Computed values

clean (0001) surface of AlN with aluminum adatoms in a 2×2 pattern, reaction H2(g) → H* + H* (dissociative adsorption; H goes to the Al rest atom and H to the Al adatom) at an adatom and the nearest rest atom (bare Al and bare Al), lateral cell size 1.00 nm² by r2SCAN+rVV10 -> H-Al distance at the transition state (a bond that the reaction forms, shorter of two) 1.71 Å, H-Al distance at the transition state (a bond that the reaction forms, longer of two) 2.10 Å, H-H distance at the transition state (a bond that the reaction breaks) 1.01 Å, lower bound on the imaginary frequency of the transition state 470 cm⁻¹